DFT results

Compound, Space group, System, Method, Remark, Result, experiment
low quartz (SiO2), -, -, r²SCAN, doubtful, directional harmonic mean hole mass ⟨1/mh*⟩⁻¹ 3.246 m_e, -
TiO2, P42/nmc, at 8 GPa, LDA, doubtful, directional harmonic mean hole mass ⟨1/mh*⟩⁻¹ 1.049 m_e, "TiO2 (anatase, I41/amd) at ambient pressure: hole mass = 0.8 m_e (298 K)"
Al2GaPAs2, P3m1, -1.5% uniaxial strain parallel to [0001], PBEsol+D3, -, directional harmonic mean hole mass ⟨1/mh*⟩⁻¹ 0.204 m_e; strain energy Es 2.096 meV atom⁻¹; applied uniaxial stress (σ > 0 for tension) -2.023 GPa, -
InGa4N5, R-3m, -, r²SCAN, doubtful, directional harmonic mean hole mass ⟨1/mh*⟩⁻¹ 0.666 m_e, -
SnGeSiS6, Cc, -, r²SCAN, doubtful, directional harmonic mean hole mass ⟨1/mh*⟩⁻¹ 1.274 m_e, -
MoWSe4, -, 2D sheet, GLLB-SC, -, directional harmonic mean hole mass ⟨1/mh*⟩⁻¹ 0.518 m_e, -
Cs2Cu2TiSe4, P42/mcm, at 1 GPa, PBEsol, doubtful, directional harmonic mean hole mass ⟨1/mh*⟩⁻¹ 1.657 m_e, -
perovskite SnBaO3, -, +1% uniaxial strain parallel to [001], PBEsol, doubtful, directional harmonic mean hole mass ⟨1/mh*⟩⁻¹ 0.973 m_e, -
GeSiN2O, Cc, (010)-plane biaxial strain: +3%, LDA, -, directional harmonic mean hole mass ⟨1/mh*⟩⁻¹ 2.789 m_e, -
Hf2BiKO6, C2/m, -, PBEsol+U, -, directional harmonic mean hole mass ⟨1/mh*⟩⁻¹ 0.690 m_e, -
Ba2ZrSnO6, P4/mmm, -2% uniaxial strain along [001], PBEsol, doubtful, directional harmonic mean hole mass ⟨1/mh*⟩⁻¹ 1.085 m_e, -
ZnCaBr4, P2/m, -, LDA, -, directional harmonic mean hole mass ⟨1/mh*⟩⁻¹ 0.864 m_e, -
TiZrSr2O6, Pmm2, pressurized to 2 GPa, GLLB-SC, doubtful, directional harmonic mean hole mass ⟨1/mh*⟩⁻¹ 1.599 m_e, -
In3CaNaP4, P-43m, -, PBE, -, directional harmonic mean hole mass ⟨1/mh*⟩⁻¹ 0.210 m_e; modulus of rigidity (Hill average) 18.74 GPa; polycrystalline Young's modulus (Hill) 49.69 GPa; elastic stiffness c11 73.50 GPa; elastic stiffness c12 34.73 GPa, -
SrCaTi2O6, I-42m, -4.5% biaxial strain in the (001) plane, PBE, -, directional harmonic mean hole mass ⟨1/mh*⟩⁻¹ 0.836 m_e; strain energy Es 49.35 meV atom⁻¹; mean in-plane stress σ∥ (positive = tensile) -15.23 GPa, -
AlGa5N6, Cm, (001)-plane biaxial strain: -2.4%, PBE, -, directional harmonic mean hole mass ⟨1/mh*⟩⁻¹ 0.497 m_e; strain energy Es 17.93 meV atom⁻¹; mean in-plane stress σ∥ (positive = tensile) -10.76 GPa, -
orthorhombic SiP2, Pbam, +1.5% [010]/[001] shear strain, r2SCAN+D3(BJ), -, directional harmonic mean hole mass ⟨1/mh*⟩⁻¹ 0.699 m_e; strain energy Es 0.129 meV atom⁻¹; stress in shear 0.086 GPa, -
SnSiO4, P-6m2, -, LDA, doubtful, directional harmonic mean hole mass ⟨1/mh*⟩⁻¹ 5.194 m_e, -
ZrHfCl8, P2, -, PBE+D3(BJ), doubtful, directional harmonic mean hole mass ⟨1/mh*⟩⁻¹ 2.102 m_e, -
Cd2ZnF2Br4, P4/mmm, -, PBEsol, doubtful, directional harmonic mean hole mass ⟨1/mh*⟩⁻¹ 1.151 m_e, -
MoW3O12, I4mm, pressurized to 6 GPa, r²SCAN, doubtful, directional harmonic mean hole mass ⟨1/mh*⟩⁻¹ 1.592 m_e, -
InScN2, Pm, -, LDA (VWN), -, directional harmonic mean hole mass ⟨1/mh*⟩⁻¹ 0.580 m_e, -
SnTiPb2O6, Fm-3m, -, LDA (VWN), -, directional harmonic mean hole mass ⟨1/mh*⟩⁻¹ 0.527 m_e, -
24R-SiC, R3m, (0001)-plane biaxial strain: -1.5%, PBEsol, -, directional harmonic mean hole mass ⟨1/mh*⟩⁻¹ 0.728 m_e; strain energy Es 9.024 meV atom⁻¹; mean in-plane stress σ∥ (positive = tensile) -9.496 GPa, "unstrained SiC (α, hexagonal, P63mc): hole mass = 1 m_e"